First-principles data

* hydroxylated α-cristobalite SiO2(101) (4.9 OH/nm², single silanols), etch step (*CH2)Si(CH3)3 + HF(g) → *CH3 + SiF(CH3)3(g) (HF breaking the last Si-C back bond), supercell cross-section 1.63 nm²: r2SCAN+rVV10 position of the slab's highest occupied electronic level after the step and loss of any gaseous product (vacuum level set to zero) -7.98 eV, lowest unoccupied eigenvalue of the reacted slab, referenced to the vacuum level, with no gas-phase products present -1.40 eV, change in supercell dipole along the outward surface normal, from the pre-reaction surface to the post-reaction surface free of gaseous products 0.00 e Å